Calculated properties

Calculations on grain-boundary F in fcc Rh, S11 (113)[1-10] symmetric tilt boundary (1 solute atom per 0.84 nm²) with r2SCAN meta-GGA (remark: not checked against measurements) yield a solute segregation energy at the fracture surface, lowest-energy site of both surfaces, relative to a substitutional site in bulk Rh (negative means attraction to the surface) of -4.25 eV.

Calculations on Al at the Rh(111)/α-quartz SiO$_{2}$(0001) coincidence interface with O-terminated SiO$_{2}$ (one impurity atom per 0.81 nm², near-coincidence match of 13:4 surface cells, in-plane rotation 13.9°, misfit accommodated by straining SiO$_{2}$ -1.5% and -1.5%) with r2SCAN meta-GGA (remark: not checked against measurements; an idealized interface, with no sites tried inside the SiO2; a lower, rearranged form isn't counted; the host has moments that may be an artifact; the fracture surfaces are metastable; the bare oxygen-rich face may have a lower form) yield a surface segregation energy, substitutional solute in bulk Rh to the Rh fracture surface, negative if bound of -0.32 eV.

With r2SCAN meta-GGA, we obtain for interfacial Cl in the Rh(111)/Si$_{3}$N$_{4}$(0001) coincidence interface (beta polymorph of Si$_{3}$N$_{4}$) (one impurity atom per 1.56 nm², near-coincidence match of 25:3 surface cells, in-plane rotation 30°, misfit accommodated by straining Si$_{3}$N$_{4}$ 2% and 2%) (remark: not checked against measurements; an idealized interface, with no sites tried inside the Si3N4; the host has moments that may be an artifact; may not be fully relaxed) a surface segregation energy, substitutional solute in bulk Rh to the Rh fracture surface, negative if bound of -5.01 eV.

Calculations on Mo at the Rh(111)/α-Al$_{2}$O$_{3}$(0001) coincidence interface with Al-terminated α-Al$_{2}$O$_{3}$ (one impurity atom per 0.75 nm², near-coincidence match of 3:1 surface cells, in-plane rotation 30°, misfit accommodated by straining Al$_{2}$O$_{3}$ -2.2% and -2.2%) with r2SCAN meta-GGA (remark: not checked against measurements; an idealized interface, with no sites tried inside the Al2O3; the cell's two interfaces act on each other across the thin layer; the host has moments that may be an artifact) yield a surface segregation energy, substitutional solute in bulk Rh to the Rh fracture surface, negative if bound of -0.36 eV.

With r2SCAN meta-GGA, we obtain for Zn at the coincidence interface of Rh(111) with Ti-terminated TiN(111) (one solute atom per 1.00 nm², matched at 16:13 surface cells, rotated by 13.9°, TiN strained by -0.4% and -0.4%) (remark: not checked against measurements; an idealized interface, with no sites tried inside the TiN; the conductor would break within itself first) a surface segregation energy, substitutional solute in bulk Rh to the Rh fracture surface, negative if bound of -0.60 eV.

With r2SCAN meta-GGA, we obtain for Si at the Rh/TaN coincidence phase boundary, (111) plane of Rh against the N-terminated (0001) plane of WC-type TaN (one impurity atom per 1.00 nm², near-coincidence match of 16:13 surface cells, in-plane rotation 13.9°, misfit accommodated by straining TaN 1.5% and 1.5%) (remark: not checked against measurements; an idealized interface, with no sites tried inside the TaN; the host has moments that may be an artifact; the fracture surfaces are metastable) a ΔE$_{seg}$ (free surface) for a solute moving from a bulk Rh substitutional site onto the TaN fracture surface, negative if bound of -0.14 eV.

With r2SCAN meta-GGA, we obtain for S at the coincidence boundary between Rh (111) and Ti (0001) (1.00 nm² of interface per solute atom, supercell with 16:13 surface cells, rotation angle 13.9°, in-plane strains in Ti of 1.6% and 1.6%) (remark: not checked against measurements; an idealized interface, with no sites tried inside the Ti; a lower, rearranged form isn't counted; the conductor would break within itself first) a surface segregation energy, substitutional solute in bulk Rh to the Rh fracture surface, negative if bound of -3.51 eV.

Calculations on Si at the coherent interface of Rh(111) with Ru(0001) (one solute atom per 0.75 nm², matched at 1:1 surface cells, rotated by 0°, Ru strained by -0.6% and -0.6%) with r2SCAN meta-GGA (remark: not checked against measurements; an idealized interface, with no sites tried inside the Ru; the host has moments that may be an artifact; the conductor would break within itself first) yield a surface segregation energy, substitutional solute in bulk Rh to the Rh fracture surface, negative if bound of -0.55 eV.